DFT results

ordered Mg₀.₅Zn₀.₅S₀.₅Se₀.₅ in Pmm2, #25 (+1% uniaxial strain along [001]) was studied in PBEsol+SOC, where its orientationally averaged effective hole mass (harmonic average) equals 0.409 mₑ.
CdSnO2 in P4/nmm was studied in r²SCAN+D3(BJ), where its orientationally averaged effective hole mass (harmonic average) equals 0.651 mₑ.
Within DFT (PBE), GaAl3O6 in R3 (+2.4% biaxial strain in the (0001) plane) (remark: doubtful) is found to have an orientationally averaged effective hole mass (harmonic average) of 0.986 mₑ.
ZrSnCl₈ in P2, #3 was studied in GLLB-SC (remark: doubtful), where its orientationally averaged effective hole mass (harmonic average) equals 2.304 mₑ.